1. amorphous NbN with one Nb atom replaced by Si, arithmetic mean over sites: DFT (r2SCAN) (remark: not checked against measurements; a learned potential made the glass; some hops end in hardly any well; sites were chosen for an easy hop of the host's atom) barrier to jump into a neighbouring Nb vacancy 1.27 eV